Calculated properties

ZrIr2Pd (space group P4/mmm)
functional: PET-OMat-S (machine-learned potential)
compression modulus: 222 GPa

Sc6AgAuIn4 (space group I4/mmm)
functional: HSE06
theoretical band gap E$_g$: 0.0 eV

cubic MgNiCuSn (space group F$\bar{4}$3m, cubic)
functional: PET-OMat-S (machine-learned potential)
formation energy from the elements: -0.2 eV atom⁻¹

orthorhombic Nb$_2$Ir$_3$ (space group Immm, orthorhombic)
functional: MACE-MPA-0 (machine-learned potential)
compression modulus: 246 GPa

Cu2CdSiS2Te2 (space group C2), -1% uniaxial strain along [001]
functional: PBEsol
mean atomic volume: 23 A^3/atom

rhombohedral Na$_2$PbHgCl$_6$ (space group R3, rhombohedral)
functional: LAK
formation energy from the elements: -1.5 eV atom⁻¹

tetragonal CuCoP (space group P4/nmm, tetragonal)
functional: HSE06
theoretical band gap E$_g$: 0.0 eV

tetragonal Lu$_3$O$_4$Br (space group P4/mmm, tetragonal)
functional: r²SCAN
mean atomic volume: 16 A^3/atom